Calculated properties

Al4Sb3As [No. 221] by DFT-r2SCAN (remark: doubtful: the cell and its end members may not have kept one structure) => ΔE_mix vs. Fm-3m AlAs and Fm-3m AlSb 48.61 meV atom⁻¹
Al4SbAs3 [No. 221] by DFT-r2SCAN (remark: doubtful: the cell and its end members may not have kept one structure) => ΔE_mix vs. Fm-3m AlAs and Fm-3m AlSb 59.39 meV atom⁻¹